Computed values

* MnGa2S2Se2 (P1): r²SCAN electron effective mass 0.74 m_e